Computed values

1. PtIn2 on AlAs(001): r2SCAN with HSE06 band edges (remark: this method failed its lab check) Schottky barrier height for electrons 1.01 eV, Schottky barrier height for holes 0.99 eV
2. NiAl(110) deposited on corundum-structured Ga2O3(11−20): r2SCAN+rVV10 with HSE06 band edges Schottky barrier height for electrons 0.73 eV
3. YRh2 on Si(111): r2SCAN with HSE06 band edges (remark: this method failed its lab check) Schottky barrier height for electrons 0.56 eV, Schottky barrier height for holes 0.56 eV
4. PtZn on 3C-SiC(110): r2SCAN with HSE06 band edges (remark: this method failed its lab check) Schottky barrier height for electrons 0.68 eV, Schottky barrier height for holes 1.54 eV
5. YIr2 on Ge(001): r2SCAN with HSE06 band edges (remark: this method failed its lab check) Schottky barrier height for electrons 0.30 eV, Schottky barrier height for holes 0.35 eV
6. P6/mmm LaCu2(10-10)/P42/mnm GeO2(100) stack: r2SCAN+rVV10 with HSE06 band edges (remark: this method failed a lab check: a barrier's change between two metals on one substrate) Schottky barrier height for electrons -0.59 eV, Schottky barrier height for holes 4.34 eV
7. Ir(001) deposited on zinc blende-structured BN(110): r2SCAN+rVV10 with HSE06 band edges Schottky barrier height for electrons 3.38 eV
8. Pbcn FeAl3Si2(100)/Pnma SrIn2O4(100) stack: r2SCAN+rVV10 with HSE06 band edges (remark: this method failed a lab check: a barrier's change between two metals on one substrate) Schottky barrier height for electrons -0.09 eV, Schottky barrier height for holes 3.58 eV
9. I-4 Ni3P(110)/R3m GeTe(11-20) stack: r2SCAN+rVV10 with HSE06 band edges (remark: this method failed a lab check: a barrier's change between two metals on one substrate) Schottky barrier height for electrons 0.80 eV
10. Fm-3m LaS(100)/C2/c Y2SiO5(10-1) stack: r2SCAN+rVV10 with HSE06 band edges (remark: this method failed a lab check: a barrier's change between two metals on one substrate) Schottky barrier height for electrons 1.17 eV, Schottky barrier height for holes 5.39 eV
11. P-6m2 TaN(10-10)/Cmcm SnSe(010) stack: r2SCAN+rVV10 with HSE06 band edges (remark: this method failed a lab check: a barrier's change between two metals on one substrate) Schottky barrier height for electrons 0.50 eV, Schottky barrier height for holes -0.01 eV
12. a-Hf0.7Al0.3O1.59N0.18 gate dielectric on SiGe: r2SCAN with hybrid band edges (remark: a learned potential made the glass; this method failed its lab check) CBO (barrier for electrons) 1.934 eV, VBO (barrier for holes) 2.651 eV
13. a-B0.6Hf0.4O1.46N0.16 gate dielectric on Si: r2SCAN with hybrid band edges (remark: a learned potential made the glass; this method failed its lab check) CBO (barrier for electrons) 1.865 eV, VBO (barrier for holes) 3.765 eV
14. NbC on AlN(0001): r2SCAN with HSE06 band edges (remark: this method failed its lab check) Schottky barrier height for electrons 2.01 eV, Schottky barrier height for holes 3.60 eV
15. AuAl2 on β-Ga2O3(100): r2SCAN with HSE06 band edges (remark: this method failed its lab check) Schottky barrier height for electrons 0.39 eV, Schottky barrier height for holes 3.80 eV
16. Ru2Si on InAs(001): r2SCAN with HSE06 band edges (remark: this method failed a lab check: a barrier's change between two contacts on one III–V crystal; this method failed a lab check: a barrier's change between two nitrides or other such compounds on Si or Ge) Schottky barrier height for electrons -0.53 eV, Schottky barrier height for holes 0.78 eV
17. LaSn3 on AlGaSb2(001): r2SCAN with HSE06 band edges (remark: this method failed its lab check) Schottky barrier height for electrons 0.25 eV, Schottky barrier height for holes 0.60 eV
18. P-3m1 Ta2C(01-11)/Pnma YScO3(001) stack: r2SCAN+rVV10 with HSE06 band edges (remark: this method failed a lab check: a barrier's change between two metals on one substrate) Schottky barrier height for electrons 2.41 eV, Schottky barrier height for holes 3.90 eV
19. MgB2 on β-Ga2O3(100): r2SCAN with HSE06 band edges (remark: this method failed its lab check) Schottky barrier height for electrons 0.17 eV, Schottky barrier height for holes 4.02 eV
20. Cr on BAs(110): r2SCAN with HSE06 band edges (remark: this method failed a lab check: a barrier's change between two contacts on one III–V crystal; this method failed a lab check: a barrier's change between two nitrides or other such compounds on Si or Ge) Schottky barrier height for electrons 1.27 eV, Schottky barrier height for holes 0.49 eV
21. CuSe2 on Si(110): r2SCAN with HSE06 band edges (remark: this method failed its lab check) Schottky barrier height for electrons 0.23 eV, Schottky barrier height for holes 0.89 eV
22. amorphous Hf0.6La0.4O1.8 on Si: r2SCAN with hybrid band edges (remark: a learned potential made the glass; this method failed its lab check) CBO (barrier for electrons) 1.727 eV, VBO (barrier for holes) 2.992 eV
23. Sn(100) deposited on PbWO4(101): r2SCAN+rVV10 with HSE06 band edges Schottky barrier height for electrons 1.86 eV
24. Hf3Rh5 on 4H-SiC(000-1): r2SCAN with HSE06 band edges (remark: this method failed its lab check) Schottky barrier height for electrons 1.25 eV, Schottky barrier height for holes 1.88 eV
25. Fm-3m TbTe(100)/P42/nmc ZrO2(101) stack: r2SCAN+rVV10 with HSE06 band edges (remark: this method failed a lab check: a barrier's change between two metals on one substrate; 4f levels left out) Schottky barrier height for electrons 0.81 eV, Schottky barrier height for holes 4.88 eV
26. Cr(110) deposited on Si-ended La2SiO5(010): r2SCAN+rVV10 with HSE06 band edges (remark: the interface didn't stay intact) Schottky barrier height for electrons 2.19 eV
27. Rh2Si on ZnSe(001): r2SCAN with HSE06 band edges (remark: this method failed a lab check: a barrier's change between two contacts on one III–V crystal; this method failed a lab check: a barrier's change between two nitrides or other such compounds on Si or Ge) Schottky barrier height for electrons 1.00 eV, Schottky barrier height for holes 1.29 eV
28. Fm-3m ThSe(100)/Pmmm KAuO2(010) stack: r2SCAN+rVV10 with HSE06 band edges (remark: this method failed a lab check: a barrier's change between two metals on one substrate) Schottky barrier height for electrons 1.29 eV, Schottky barrier height for holes 1.61 eV
29. P6/mmm YCo5(10-10)/I-42m Ag2BaGeS4(110) stack: r2SCAN+rVV10 with HSE06 band edges (remark: this method failed a lab check: a barrier's change between two metals on one substrate) Schottky barrier height for electrons 0.20 eV, Schottky barrier height for holes 1.43 eV
30. Nb on ZnO(10-10): r2SCAN with HSE06 band edges (remark: this method failed its lab check) Schottky barrier height for electrons -0.19 eV, Schottky barrier height for holes 2.69 eV
31. amorphous Lu0.9Al0.1O1.5 on GaP: r2SCAN with hybrid band edges (remark: a learned potential made the glass; this method failed its lab check) CBO (barrier for electrons) 1.493 eV, VBO (barrier for holes) 1.993 eV
32. Im-3m Nb(100)/Pca21 ZrO2(100) stack: r2SCAN+rVV10 with HSE06 band edges (remark: this method failed a lab check: a barrier's change between two metals on one substrate) Schottky barrier height for electrons 1.40 eV, Schottky barrier height for holes 4.10 eV